Calculated properties

DFT-r2SCAN gives an O vacancy with added 2 H near the interface of orthorhombic Hf0.5Zr0.5O2(100) on amorphous Al2O3 (0.7 Å into the amorphous Al2O3 from interface 1) (remark: one site in one model; a metastable level in HSE06; the same calculation in HSE06 missed its lab check) an ε(+2/+1) − E$_{VBM}$ (orthorhombic Hf$_{0.5}$Zr$_{0.5}$O$_{2}$) of 4.17 eV and an ε(+1/0) − E$_{VBM}$ (orthorhombic Hf$_{0.5}$Zr$_{0.5}$O$_{2}$) of 1.88 eV.
DFT-HSE06 predicts that an O vacancy with added N near the interface of orthorhombic Hf0.5Zr0.5O2(100) on amorphous SiO2 (0.3 Å into the orthorhombic Hf0.5Zr0.5O2 from interface 1) (remark: one site in one model; a metastable level; the passivant doesn't stay bonded at the defect; includes a wider rearrangement of the stack; this method missed its lab check) has an ε(+4/+3) − E$_{VBM}$ (orthorhombic Hf$_{0.5}$Zr$_{0.5}$O$_{2}$) of 1.49 eV.